DFT results

At the PBEsol level, SnGe3Si6 [I-4m2, tetragonal] (-2% uniaxial strain along [110]) (remark: without LO-TO splitting) shows a highest-frequency Γ mode without LO–TO splitting of 471 cm^-1.
According to r2SCAN, Mg6Hf2ZrIn3 [C2/m] (at 6 GPa) has an electronic density of states near the Fermi level (within about 0.4 eV) of 0.392 states/eV per atom.